Computed values

C2H6ON2 in P2_1/c / G₀W₀@r²SCAN / calculated E_g,dir − E_g (G0W0, no excitonic effects) 0.10 eV